First-principles data

1. HfO2 in Pca21, C on O's site next to Ta on Hf's site, charge 0, spin 1/2, on the O site with 3 Hf at a mean 2.10 Å, about C1 symmetry, nucleus: O with 3 Hf at 2.14 to 2.24 Å and 1 Ta at 2.21 Å, 2.74 Å from the atom with the most spin: PBEsol on HSE06 geometries (remark: this charge is never the stable one; the electron may be partly the host's own) isotropic ¹⁷O hyperfine coupling a -17.3 MHz, axial ¹⁷O hyperfine coupling b (A∥ = a + 2b) -6.28 MHz, quadrupole coupling eQVzz/h of ¹⁷O -2.13 MHz, net spin on the atom (in its Voronoi cell) 0.046 electrons
2. MgO, V_Mg-Ti_Mg, charge -1, spin 1/2, about Cs symmetry, nucleus: O with 5 Mg at 2.11 to 2.16 Å and 1 Ti at 2.14 Å, 2.14 Å from the atom with the most spin: PBEsol on HSE06 geometries isotropic ¹⁷O hyperfine coupling a 1.30 MHz, axial ¹⁷O hyperfine coupling b (A∥ = a + 2b) -0.81 MHz, quadrupole coupling eQVzz/h of ¹⁷O -0.64 MHz, net spin on the atom (in its Voronoi cell) 0.005 electrons
3. rutile GeO₂ in No. 136, point defect Tc_Ge, charge +2, spin 1/2, about D2h symmetry, nucleus: O with 1 Tc at 1.88 Å and 2 Ge at 1.92 to 1.99 Å, 1.88 Å from the atom with the most spin, mean of 4 alike: PBEsol on HSE06 geometries isotropic ¹⁷O hyperfine coupling a -0.10 MHz, axial ¹⁷O hyperfine coupling b (A∥ = a + 2b) -5.68 MHz, quadrupole coupling eQVzz/h of ¹⁷O 2.58 MHz, net spin on the atom (in its Voronoi cell) 0.032 electrons
4. alpha-Al₂O₃, Hᵢ-Ca_Al, charge -1, spin 1/2, about C1 symmetry, nucleus: O with 3 Al at 1.81 to 1.93 Å, 1 H at 1.98 Å and 1 Ca at 2.08 Å, 1.98 Å from the atom with the most spin: HSE06 (remark: this charge is never the stable one) isotropic ¹⁷O hyperfine coupling a -52.2 MHz, axial ¹⁷O hyperfine coupling b (A∥ = a + 2b) -9.45 MHz, quadrupole coupling eQVzz/h of ¹⁷O 3.65 MHz, field-gradient asymmetry η 0.60, net spin on the atom (in its Voronoi cell) 0.053 electrons, net s spin on the atom (in its PAW sphere) 0.006 electrons
5. zircon-type HfSiO₄, Si_Hf-P_Si, charge 0, spin 1/2, about C1 symmetry, nucleus: O with 2 Si at 1.66 to 1.78 Å and 1 Hf at 2.36 Å, 1.78 Å from the atom with the most spin: HSE06 isotropic ¹⁷O hyperfine coupling a -98.6 MHz, axial ¹⁷O hyperfine coupling b (A∥ = a + 2b) -7.94 MHz, quadrupole coupling eQVzz/h of ¹⁷O -4.95 MHz, field-gradient asymmetry η 0.86, net spin on the atom (in its Voronoi cell) 0.054 electrons, net s spin on the atom (in its PAW sphere) 0.011 electrons
6. monoclinic ZrO₂ in No. 14, Nb_Zr-Cl_O, charge 0, spin 1, on the O site with 3 Zr at a mean 2.09 Å, about C1 symmetry, nucleus: O with 3 Zr at 2.14 to 2.22 Å and 1 Nb at 2.18 Å, 2.18 Å from the atom with the most spin: HSE06 isotropic ¹⁷O hyperfine coupling a -0.23 MHz, axial ¹⁷O hyperfine coupling b (A∥ = a + 2b) 2.19 MHz, quadrupole coupling eQVzz/h of ¹⁷O 0.59 MHz, field-gradient asymmetry η 0.61, net spin on the atom (in its Voronoi cell) 0.065 electrons, net p spin on the atom (in its PAW sphere) 0.017 electrons
7. monoclinic Ga₂O₃, Zn_Ga-Fe_Ga, charge 0, spin 2, on the Ga site with 4 O at a mean 1.84 Å and the Ga site with 6 O at a mean 2.00 Å, about C1 symmetry, nucleus: O with 1 Fe at 1.75 Å, 1 Zn at 2.03 Å and 1 Ga at 2.05 Å, 1.75 Å from the atom with the most spin: DD-PBE0 on HSE06 geometries isotropic ¹⁷O hyperfine coupling a -7.33 MHz, axial ¹⁷O hyperfine coupling b (A∥ = a + 2b) 9.63 MHz, quadrupole coupling eQVzz/h of ¹⁷O -7.33 MHz, net spin on the atom (in its Voronoi cell) 0.026 electrons
8. ordered Hf₀.₅Zr₀.₅O₂ in No. 7, point defect Sc_Hf, polar orthorhombic phase, Hf and Zr in alternate (001) planes, charge 0, spin 1/2, about C1 symmetry, nucleus: O with 2 Zr at 2.04 to 2.14 Å and 1 Hf at 2.15 Å, 2.77 Å from the atom with the most spin: r2SCAN on HSE06 geometries (remark: a lower, rearranged state exists; in a test radical the isotropic part was over 25% off the all-electron value) isotropic ¹⁷O hyperfine coupling a -5.68 MHz, axial ¹⁷O hyperfine coupling b (A∥ = a + 2b) -4.79 MHz
9. InP, Si_In-O_P, charge +1, spin 1/2, about Cs symmetry, nucleus: O with 1 Si at 1.62 Å and 1 In at 2.27 Å, part of the defect, 3.2 Å from the atom with the most spin: PBEsol on HSE06 geometries (remark: this charge is never the stable one) isotropic ¹⁷O hyperfine coupling a -116 MHz, axial ¹⁷O hyperfine coupling b (A∥ = a + 2b) -4.10 MHz, quadrupole coupling eQVzz/h of ¹⁷O -4.41 MHz, net spin on the atom (in its Voronoi cell) 0.080 electrons
10. alpha-quartz SiO₂, point defect Cd_Si, charge +2, spin 2, about C2 symmetry, nucleus: O with 1 Si at 1.68 Å and 1 Cd at 2.13 Å, with the most spin, mean of 4 alike: DD-PBE0 on HSE06 geometries (remark: a lower, rearranged state exists; the ground state is unsure) isotropic ¹⁷O hyperfine coupling a -15.3 MHz, axial ¹⁷O hyperfine coupling b (A∥ = a + 2b) -33.9 MHz, quadrupole coupling eQVzz/h of ¹⁷O -14.8 MHz, net spin on the atom (in its Voronoi cell) 0.921 electrons
11. InGaZnO₄ in No. 10, point defect W_Ga, Ga and Zn ordered in rows, charge +2, spin 1/2, about Cs symmetry, nucleus: O with 1 W at 1.93 Å and 3 In at 2.29 to 2.32 Å, 1.93 Å from the atom with the most spin: HSE06 (remark: sensitive to the k-mesh) isotropic ¹⁷O hyperfine coupling a -2.00 MHz, axial ¹⁷O hyperfine coupling b (A∥ = a + 2b) -9.36 MHz, quadrupole coupling eQVzz/h of ¹⁷O 1.29 MHz, field-gradient asymmetry η 0.25, net spin on the atom (in its Voronoi cell) 0.062 electrons, net p spin on the atom (in its PAW sphere) 0.027 electrons
12. anatase TiO₂ in No. 141, vanadium-for-Ti substitution, charge 0, spin 1/2, about Cs symmetry, nucleus: O with 1 V at 1.77 Å and 2 Ti at 2.05 to 2.07 Å, 1.77 Å from the atom with the most spin: PBEsol on HSE06 geometries isotropic ¹⁷O hyperfine coupling a 4.55 MHz, axial ¹⁷O hyperfine coupling b (A∥ = a + 2b) 1.13 MHz, quadrupole coupling eQVzz/h of ¹⁷O -1.31 MHz, net spin on the atom (in its Voronoi cell) -0.027 electrons